Compound & System & Functional & Remark & Result \\
\hline
amorphous MoO$_{3}$ with 4.1 OH/nm² (model of the native oxide on Mo) & reaction [C2H3O2]* + Ru(tmm)(CO)3 → [C2H3O2]Ru(tmm)(CO)2* + CO (Ru(tmm)(CO)3 = tricarbonyl(trimethylenemethane)ruthenium) at a full inhibitor layer of acetic acid (bound by AcOH + OH* → C2H3O2* + H2O; 4.1 per nm²), less one molecule per cell,, 1.46 nm² surface unit cell & r2SCAN+rVV10 & not checked against measurements; a structure isn't fully relaxed; an unconfirmed saddle; one patch of a glass that a learned potential made; the reference layer relaxed to a lower form & transition-state energy (relative to the separated reactants) 1.23 eV; activation barrier (from the adsorbed state) 1.81 eV \\
bare W(110) & reaction Mo(NtBu)2(NMe2)2 → Mo(NtBu)2(NMe2)* + NMe2* (Mo(NtBu)2(NMe2)2 = bis(tert-butylimido)bis(dimethylamido)molybdenum) at a full inhibitor layer of pyridine (bound by pyridine → C5H4N* + ½ H2; 4.7 per nm²), less one molecule per cell,, 1.48 nm² cell & rev-vdW-DF2//r2SCAN+rVV10 & not checked against measurements; from a constrained structure, not a true saddle & transition-state energy (relative to the separated reactants) 2.21 eV; activation barrier (from the adsorbed state) 3.23 eV; shift of the transition-state energy by the inhibitor (inhibited less uninhibited surface, each at its best site) 6.96 eV \\
bare molybdenum(110) & reaction Si(nPr)(OMe)3 → Si(nPr)(OMe)2* + OMe* (Si(nPr)(OMe)3 = trimethoxy(propyl)silane), 1.12 nm² surface unit cell & rev-vdW-DF2//r2SCAN+rVV10 & r2SCAN+rVV10 missed its lab check on barriers; a lower path may exist & transition-state energy (relative to the separated reactants) -1.93 eV; largest barrier from a minimum on the path itself 0.05 eV \\
bare Ru(0001) & reaction [C5HF6O2]* + Ru(EtCp)2 → EtCp* + [C5HF6O2]Ru(EtCp)* (Ru(EtCp)2 = bis(ethylcyclopentadienyl)ruthenium) at a full inhibitor layer of hexafluoroacetylacetone (enol) (bound by Hhfac → C5HO2F6* + ½ H2; 2.5 per nm²), 1.57 nm² cell & r2SCAN+rVV10 & not checked against measurements; from a constrained structure, not a true saddle & transition-state energy (relative to the separated reactants) 5.73 eV; activation barrier (from the adsorbed state) 6.47 eV \\
amorphous HfO$_{2}$ with 6.7×10¹⁴ OH/cm² & reaction MoCl5 → MoCl4* + Cl* at a full inhibitor layer of (dimethylamino)trimethylsilane (bound by SiMe3(NMe2) + H* → SiC3H9* + C2H7N; 2.5 per nm²), 1.19 nm² surface unit cell & rev-vdW-DF2//r2SCAN+rVV10 & not checked against measurements; one patch of a glass that a learned potential made & transition-state energy (relative to the separated reactants) 0.65 eV; activation barrier (from the adsorbed state) 1.26 eV; shift of the transition-state energy by the inhibitor (inhibited less uninhibited surface, each at its best site) 2.81 eV; reaction energy (from the separated reactants to the adsorbed products) 0.39 eV \\
Cu$_{2}$O(100) with 5.6 bridging OH/nm² (model of native copper oxide) & reaction O-H* + MoO2Br2 → O-MoOBr2(OH)*, 1.43 nm² surface unit cell & rev-vdW-DF2//r2SCAN+rVV10 & r2SCAN+rVV10 missed its lab check on barriers & transition-state energy (relative to the separated reactants) 0.15 eV \\
amorphous Si$_{3}$N$_{4}$ with 4.3 NH$_{2}$ and 4.3 NH per 100 Å² of surface & reaction [C6H4N3]* + MoO2Cl2 → Cl* + [C6H4N3]MoO2Cl at a full inhibitor layer of benzotriazole (bound by benzotriazole + NH2* → C6H4N3* + NH3; 3.4 per nm²), 1.16 nm² surface unit cell & ωB97M-V//r2SCAN+rVV10 & not checked against measurements; an unconfirmed saddle; its edge-sharing tetrahedra may be unusually reactive; one patch of a glass that a learned potential made; the slab has a lower form & transition-state energy (relative to the separated reactants) 0.51 eV; activation barrier (from the adsorbed state) 1.40 eV \\
bare TiN(100) slab & reaction MoCl5 → MoCl4* + Cl* at a full inhibitor layer of butanal (bound by butanal → C4H7O* + ½ H2; 5.6 per nm²), 1.78 nm² surface unit cell & r2SCAN+rVV10 & not checked against measurements; from a constrained structure, not a true saddle; the inhibitors move aside, over an unknown barrier; the top may be a constrained point on the way into the layer & transition-state energy (relative to the separated reactants) -1.06 eV; shift of the transition-state energy by the inhibitor (inhibited less uninhibited surface, each at its best site) 4.57 eV \\
bare copper(111) & reaction [C5H7O2]* + Hf(NEtMe)4 → NEtMe* + [C5H7O2]Hf(NEtMe)3* (Hf(NEtMe)4 = tetrakis(ethylmethylamido)hafnium) at a full inhibitor layer of acetylacetone (enol) (bound by Hacac → C5H7O2* + ½ H2; 2.7 per nm²), less one molecule per cell,, 1.48 nm² surface unit cell & optB88-vdW//r2SCAN+rVV10 & not checked against measurements; from a constrained structure, not a true saddle & transition-state energy (relative to the separated reactants) -1.26 eV; activation barrier (from the adsorbed state) 0.17 eV \\
methylated amorphous SiO$_{2}$ with 2.8 Si-CH$_{3}$/nm² and 1.4 OH/nm² (model of SiOCH) & reaction O-H* + Hf(NMe2)4 → O-Hf(NMe2)3* + HNMe2 (Hf(NMe2)4 = tetrakis(dimethylamido)hafnium) at a full inhibitor layer of (dimethylamino)trimethylsilane (bound by SiMe3(NMe2) + H* → SiC3H9* + C2H7N; 0.7 per nm²), 1.45 nm² surface unit cell & ωB97M-V//r2SCAN+rVV10 & not checked against measurements; one patch of a glass that a learned potential made; the slab may have a lower form; the top may be a constrained point on the way into the layer & transition-state energy (relative to the separated reactants) -0.39 eV \\
amorphous SiCN:H dielectric whose H atomic fraction is 39% (represented by Si$_{36}$N$_{22}$C$_{28}$H$_{54}$) & reaction Si-CH3 + CH3OH → Si-OCH3 + CH4 of one molecule with one Si-CH3 bond, at one 1.86 Å Si–C linkage selected for a low-energy saddle point, target Si bonded to 2 N and 2 C, leaving C to 3 H and 1 Si, with Si–C–X angles of 110°, 111° and 112° & rev-vdW-DF2 on r2SCAN+rVV10 geometries & barely checked against measurements; the glass is a bond-switching model; probably about 0.2 eV too low, to judge by coupled cluster on molecules & transition-state energy (relative to the free gas and the empty glass) 1.18 eV; activation barrier (from the molecule's lowest state beside the bond) 1.61 eV \\
silicon (amorphous, hydrogenated, 10 at.% H, cell formula H$_{12}$Si$_{108}$) & reaction Si-Si + NH3 → Si-NH2 + H-Si of one molecule with one Si-Si bond, cleaving one typical 2.37 Å bond, attacked Si 4-fold and leaving Si 4-fold coordinated by Si, angles to the bond at the leaving atom 90°, 96° and 116° & rev-vdW-DF2 on r2SCAN+rVV10 geometries & barely checked against measurements; a learned potential made the glass; some cells of the glass have a lower form; probably about 0.2 eV too low, to judge by coupled cluster on molecules; the highest of 2 saddles & transition-state energy (relative to the free gas and the empty glass) 2.59 eV \\
amorphous Al2O3 with 7.2 OH per nm² & reaction [C2H2N3]* + Mo(CO)6 → [C2H2N3]Mo(CO)5* + CO at a full inhibitor layer of 1,2,4-triazole (bound by triazole + OH* → C2H2N3* + H2O; 2.7 per nm²), 1.11 nm² cell & ωB97M-V//r2SCAN+rVV10 & not checked against measurements; an unconfirmed saddle; one patch of a glass that a learned potential made; the slab has a lower form & transition-state energy (relative to the separated reactants) 0.87 eV; activation barrier (from the adsorbed state) 1.75 eV \\
a-SiBCN (8 at.% H, Si$_{28}$B$_{24}$N$_{54}$C$_{8}$H$_{10}$ supercell) & reaction Si-N + H2O → Si-OH + H-N of one molecule with one Si-N bond, search over bonds of this kind, lowest result & rev-vdW-DF2 on r2SCAN+rVV10 geometries & barely checked against measurements; the glass is a bond-switching model; this glass's gap and easiest reactions may be those of defects; probably about 0.2 eV too low, to judge by coupled cluster on molecules; the molecule may have easier ways to react & transition-state energy (relative to the free gas and the empty glass) -0.53 eV \\
amorphous Ta$_{2}$O$_{5}$ with 4.7×10¹⁴ OH/cm² & reaction Ru(tmm)(CO)3 → Ru(tmm)(CO)2* + CO (Ru(tmm)(CO)3 = tricarbonyl(trimethylenemethane)ruthenium) at a full inhibitor layer of acetylacetone (enol) (bound by Hacac + OH* → C5H7O2* + H2O; 3.1 per nm²), 1.27 nm² surface unit cell & rev-vdW-DF2//r2SCAN+rVV10 & not checked against measurements; an unconfirmed saddle; one patch of a glass that a learned potential made; the slab has a lower form & transition-state energy (relative to the separated reactants) 1.38 eV; activation barrier (from the adsorbed state) 2.01 eV; shift of the transition-state energy by the inhibitor (inhibited less uninhibited surface, each at its best site) 0.50 eV \\
a-SiOCN (11 at.% H, Si$_{40}$O$_{40}$N$_{18}$C$_{10}$H$_{14}$ supercell) & reaction Si-N + H2O → Si-OH + H-N of one molecule with one Si-N bond, N bound to 3 Si is displaced from Si with 2 O and 2 N ligands, at a single representative 1.72 Å bond forming Si–N–Si angles of 122° and 127° & r2SCAN on r2SCAN+rVV10 geometries & barely checked against measurements; the glass is a bond-switching model; probably about 0.2 eV too low, to judge by coupled cluster on molecules; the attacked bond doesn't fully break & transition-state energy (relative to the free gas and the empty glass) 1.51 eV; activation barrier (from the molecule's lowest state beside the bond) 1.67 eV \\
native-oxide model for ruthenium consisting of a disordered RuO$_{2}$ layer on Ru(0001) with 3.8 OH per square nanometre & reaction MoCl5 → MoCl4* + Cl* at a full inhibitor layer of acetic acid (bound by AcOH + OH* → C2H3O2* + H2O; 3.8 per nm²), 1.57 nm² surface unit cell & rev-vdW-DF2//r2SCAN+rVV10 & not checked against measurements; its electronic state is in doubt; one patch of a glass that a learned potential made; other bonds change too & transition-state energy (relative to the separated reactants) -0.97 eV; shift of the transition-state energy by the inhibitor (inhibited less uninhibited surface, each at its best site) 0.78 eV; reaction energy (from the separated reactants to the adsorbed products) -1.56 eV \\
hydroxylated m-ZrO$_{2}$(-111), bridging OH coverage 4.5 nm⁻² & reaction O-H* + MoO2Cl2 → O-MoO2Cl* + HCl at a full inhibitor layer of butylphosphonic acid (bound by BuPO3H2 + OH* → PC4H10O3* + H2O; 4.5 per nm²), 1.33 nm² surface unit cell & optB88-vdW//r2SCAN+rVV10 & not checked against measurements; from a constrained structure, not a true saddle; the reference layer relaxed to a lower form & transition-state energy (relative to the separated reactants) 2.95 eV; activation barrier (from the adsorbed state) 3.60 eV; shift of the transition-state energy by the inhibitor (inhibited less uninhibited surface, each at its best site) 4.81 eV \\
bare cobalt(0001) & reaction CoCp2 → Co(C5H5)* + C5H5* (CoCp2 = bis(cyclopentadienyl)cobalt) at a full inhibitor layer of bis(dimethylamino)dimethylsilane (bound by SiMe2(NMe2)2 → SiC6H17N2* + ½ H2; 0.7 per nm²), 1.47 nm² surface unit cell & rev-vdW-DF2//r2SCAN+rVV10 & not checked against measurements; from a constrained structure, not a true saddle; the inhibitors move aside, over an unknown barrier & transition-state energy (relative to the separated reactants) 0.16 eV; activation barrier (from the adsorbed state) 1.20 eV; shift of the transition-state energy by the inhibitor (inhibited less uninhibited surface, each at its best site) 1.02 eV \\
bare C54-TiSi2(001) & reaction HfCl4 → HfCl4* (between the inhibitors) at a full inhibitor layer of (dimethylamino)trimethylsilane (bound by SiMe3(NMe2) → SiC3H9* + C2H6N*; 1.3 per nm²), 1.57 nm² cell & optB88-vdW//r2SCAN+rVV10 & not checked against measurements; the inhibitors move aside, over an unknown barrier; the slab has a lower form; the top may be a constrained point on the way into the layer & transition-state energy (relative to the separated reactants) -0.66 eV; activation barrier (from the adsorbed state) 0.02 eV \\
clean Al$_{0.25}$Ga$_{0.75}$N(10-10) surface & reaction NH3(g) → NH2* + H* (dissociative adsorption; NH2 goes to the Ga atom and H to the N atom) at two bonded surface atoms (bare Ga and bare N), surface cell area 1.29 nm² & rev-vdW-DF2//r2SCAN+rVV10 & r2SCAN+rVV10 missed its lab check on barriers; one random arrangement of the alloy & transition-state energy (relative to the separated reactants) -0.70 eV; reverse barrier 1.24 eV \\
bare platinum(111) & reaction MoO2Cl2 → MoO2Cl* + Cl* at a full inhibitor layer of acetylacetone (enol) (bound by Hacac → C5H7O2* + ½ H2; 2.4 per nm²), 1.67 nm² surface unit cell & optB88-vdW//r2SCAN+rVV10 & not checked against measurements; a higher saddle may lie on the way; an unconfirmed saddle; the inhibitors move aside, over an unknown barrier & transition-state energy (relative to the separated reactants) -0.30 eV; activation barrier (from the adsorbed state) 0.49 eV; shift of the transition-state energy by the inhibitor (inhibited less uninhibited surface, each at its best site) 0.81 eV \\
amorphous WO3 with 4.1 OH per nm² (a model of tungsten's native oxide) & reaction O-H* + Hf(NMe2)4 → O-Hf(NMe2)3* + HNMe2 (Hf(NMe2)4 = tetrakis(dimethylamido)hafnium) at a full inhibitor layer of (dimethylamino)trimethylsilane (bound by SiMe3(NMe2) + H* → SiC3H9* + C2H7N; 2.7 per nm²), less one molecule per cell,, 1.46 nm² cell & r2SCAN+rVV10 & not checked against measurements; may be too low, as electrons probably enter the slab's coarsely sampled conduction band; one patch of a glass that a learned potential made; the top may be a constrained point on the way into the layer & transition-state energy (relative to the separated reactants) 0.37 eV; shift of the transition-state energy by the inhibitor (inhibited less uninhibited surface, each at its best site) 1.77 eV \\